formula & space group & system & method & remark & result \\
\hline
Ti5NbAl2C4 & P3m1 & neutral vacancy on the aluminum sublattice (V_Al) (next to 6 Al and 6 Ti), 48-atom supercell, referenced to the pure elements & r2SCAN & - & ΔEf 3.01 eV \\
Sr3Al2Sn4 & C2/m & - & MACE-MPA-0 (machine-learned potential) & without LO-TO splitting & ω_max(Γ) 228 cm-1 \\
Ta2WMo3N4 & P4mm & (110) facet, 8.5 Å thick layer & BEEF-vdW & - & vacuum work function 3.97 eV \\
famatinite Cu3SbS4 & - & titanium on the antimony site (Ti_Sb), substituted fraction x = 1/4 & r²SCAN+SOC & - & mean density of states in a window of roughly ±0.4 eV centred on EF 0.396 states/eV per atom \\